| compound | symmetry | system | method | remark | maximum S²σ/τ at 300 K [×10¹⁰ W/(m K² s)] | maximum S²σ/τ at 600 K [×10¹⁰ W/(m K² s)] | maximum S²σ/τ at 900 K [×10¹⁰ W/(m K² s)] |
|---|---|---|---|---|---|---|---|
| SrTiAs2O8 | C2/m | CB electrons | HSE06+SOC | - | 7.8 | 14 | 19 |
| ZnCd3Se4 | P-43m | hole transport | r2SCAN+SOC | - | 7.1 | 27 | 54 |
| Mg2SrBaF8 | I-4 | hole transport | r2SCAN+SOC | The holes are so heavy that they may hop rather than move in bands, which the calculation assumes | 9.5 | 9.5 | 8.8 |
| Sr7H12Br2 | P-6 | holes | HSE06+SOC | - | 10 | 19 | 26 |